According to DFT (r2SCAN), Li6MoN4 (space group P42/nmc) (at 600 K) has a phonon frequency below which 50% of the heat is carried for a grain size of 100 nm of 112 cm^-1 and a phonon frequency below which 90% of the heat is carried for a grain size of 100 nm of 395 cm^-1.

At the r²SCAN+U level, Ba2Cu2NiF12 (space group P-1) (at 300 K) shows a phonon frequency below which 50% of the heat is carried for a grain size of 100 nm of 52 cm^-1 and a phonon frequency below which 90% of the heat is carried for a grain size of 100 nm of 229 cm^-1.

According to DFT (r2SCAN), zinc iodate (space group P2<sub>1</sub>, no. 4) (at T = 600 K) has a phonon frequency below which 50% of the heat is carried for a grain size of 100 nm of 41 cm^-1 and a phonon frequency below which 90% of the heat is carried for a grain size of 100 nm of 143 cm^-1.

At the DFT (r2SCAN) level, Gd<sub>2</sub>GeO<sub>5</sub> (space group Pnma, no. 62) (at T = 600 K) shows a phonon frequency below which 50% of the heat is carried for a grain size of 100 nm of 61 cm^-1 and a phonon frequency below which 90% of the heat is carried for a grain size of 100 nm of 230 cm^-1.